Crystal	Space group	System	Method	Remark	Result
Cl_O in amorphous Ga-Zn oxide (Ga:Zn = 1:5)	-	O site with Ga–O = 1.82 Å and Zn–O = 1.94, 2.07, 2.11 Å before defect formation, E_F = E_CBM, chemical potentials from ½Cl2 and ½O2	HISS	a learned potential made the glass; not checked against measurements; one site in one model; the ion has left its site, so it's more like an interstitial near a neutral vacancy	formation energy (charge -1) 2.25 eV
substitutional hydrogen on an oxygen site, H_O, in amorphous indium gallium zinc oxide (In:Ga:Zn = 1:3:2)	-	site-averaged, E_F at the CBM, relative to ½O2 and ½H2	HISS	a learned potential made the glass; not checked against measurements	formation energy (charge +1) 4.46 eV
amorphous In-Ga-Zn oxide (In:Ga:Zn = 1:2:1)	-	H atom (neighbours Zn at 1.74 Å (which has 3 O), In at 1.94 Å (5 O); nearest O at 2.57 and 2.69 Å) at an O vacancy holding one H (charge +1; as H on metal; the missing O was bonded to 1 In, 2 Ga and 1 Zn; nearest metals Zn at 1.9 Å, In at 2.0 Å, Ga at 2.4 Å, Ga at 2.9 Å and Ga at 3.2 Å)	r2SCAN	such values missed their lab check, which had only other elements; a learned potential made the glass; includes a lasting rearrangement of the glass	quadrupole coupling C_Q of ²H 0.044 MHz; field-gradient asymmetry η 0.51
TaF4/TaSi2(10-12) (Si-terminated)	-	-	detailed balance with unit sticking on r2SCAN+rVV10//rev-vdW-DF2	the same calculation in rev-vdW-DF2 missed its lab check on binding energies	log10 of the desorption rate constant in s⁻¹ (200 °C) -8.5; log10 of the desorption rate constant in s⁻¹ (300 °C) -4.1; log10 of the desorption rate constant in s⁻¹ (400 °C) -0.9
gaseous WPhCl5⁻	-	doublet, anion of: pentachloro(phenyl)tungsten	ωB97X-D3(BJ)	-	W-C distance (center to ligand) 2.182 Å; shortest W-Cl distance (center to ligand) 2.297 Å; longest W-Cl distance (center to ligand) 2.389 Å; smallest C-W-Cl angle 86 degrees; largest C-W-Cl angle 180 degrees; smallest Cl-W-Cl angle 89 degrees
Si adatom on Si-terminated fluorite NiSi2(311)	-	without reconstruction, thermodynamically most stable termination	r2SCAN + transition-state theory with r2SCAN vibrations	this method missed its lab check on pure metals' adatoms; a lower path may exist; this ideal face wouldn't be stable in equilibrium	log10 of the defect's own diffusion coefficient in cm²/s at 300 °C (across [0-11]) -11.7
gas-phase ion-pair formation e⁻ + GaMe3(AsH3) → GaMe2(AsH3)⁺ + CH3⁻ + e⁻	-	-	B2GP-PLYP-D3(BJ)//ωB97X-D3(BJ)	not checked against measurements	thermochemical threshold energy at 0 K 8.47 eV
N on O's site in amorphous InGaZnO4 of low density (5.24 g/cm³)	-	at an O site originally bonded to Ga at 1.81 Å, Ga at 1.85 Å, Zn at 2.01 Å, Fermi level at the conduction band minimum, against ½N2 and ½O2	HSE06 (relaxed in HSE06)	a learned potential made the glass; not checked against measurements, and a related check on crystals missed; one site in one model; may include the glass's own relaxation; includes a lasting rearrangement of the glass	formation energy (charge -1) 3.93 eV
the aqueous conversion of [Ca(C2H4O7P2)(H2O)4]²⁻ (distorted pentagonal bipyramidal, singlet, ligand bound by 3 phosphoryl O, protonated at alcohol O) to [Ca(C2H4O7P2)(H2O)5]²⁻ (pentagonal bipyramidal, singlet, ligand bound by 2 phosphoryl O, protonated at alcohol O)	-	balanced by liquid water; ligand, in any protonation state: 1-hydroxyethane-1,1-diphosphonate	LC-ωPBE-D3(BJ)/SMD//B3LYP-D4 with no outer waters	not checked against measurements	standard Gibbs energy change at 25 °C 6.4 kJ/mol
TaAl3(110)	I4/mmm, No. 139	D022 structure, 16.3 Å slab, relaxed in the 1×1 cell, cut between atomic planes 1.36 Å apart, with Al outermost on one side and Ta and Al on the other	r2SCAN	-	work function (on the side cut with Al outermost) 3.90 eV; work function (on the side cut with Ta and Al outermost) 4.32 eV
substitutional W at the Co site 0.9 Å below the Co/Si-terminated CoSi(100) surface	-	-	rev-vdW-DF2	-	height of W above the clean surface's top atoms -0.63 Å; displacement of W from the lattice site 0.27 Å; distance from W to the nearest Si 2.47 Å; distance from W to the nearest Co 2.68 Å; Bader charge of W 0.24 e; largest displacement of a host atom 0.39 Å
the sixth transition state in the aqueous cleavage of the Si-N bond of Si(NHSiH3)2F-NHSiH3 (a cluster model of silicon nitride) by water (helped by H3PO4)	-	3 further explicit waters, etchant at 1 mol/L, associative path; at this point: Si-O breaks and H transfer	ωB97M-V/SMD//B3LYP-D4	-	Si-N Wiberg bond order (bond to the leaving group) 0.43; intrinsic atomic orbital charge on the central Si 1.77 e; intrinsic atomic orbital charge on the leaving N -0.91 e